Calculated properties

crystal  space group  system  theory  remark  result
hexagonal Be5Hf  P6/mmm, No. 191  -  DFT (r2SCAN)  -  bulk modulus 135 GPa
hexagonal BaPtGa  P63/mmc, No. 194  -  DFT (PBEsol)  without LO-TO splitting  highest optical phonon frequency at Γ 192 cm^-1
orthorhombic ScIrGa2  Cmcm, No. 63  uniaxial strain ε = +1.5% along [010]  hybrid DFT (HSE06)  -  mean atomic volume 16.9 Å^3/atom
dhcp Pd  P63/mmc  +1.6% uniaxial strain along [11-20], other dimensions held  DFT (r2SCAN)  -  density of electronic states g(E) within roughly 0.2 eV on either side of the Fermi level 2.141 states/eV per atom; average Fermi velocity 2.333 10⁵ m/s; ΔE vs. the undeformed cell 2.685 meV/atom; uniaxial normal stress (compression negative) 3.261 GPa